Simulation summary

We ran PET-MAD-S 1.6+D3(BJ) (machine-learned potential) on a freestanding sheet of S1 Sb2 Se1 Te1 (space group R3m, #160) (N = 3 layers) and found that its cleavage energy is 0.42 J/m2.